Formula; Symmetry; Functional; Result
W2V2Ge3Si5; Pm, monoclinic; PET-MAD-S 1.6 (machine-learned potential); bulk modulus 178 GPa
Mg4ReGa; F-43m, cubic; GGA-PBEsol; electronic DOS in a window of about ±0.2 eV centered on the Fermi energy 0.938 states/eV per atom
CsAgO; I4/mmm, tetragonal; HSE06@PBE; calculated band gap E_g 2.94 eV
Sn2ZrHfO6; Pmm2, orthorhombic; r²SCAN; electron band mass 0.33 m₀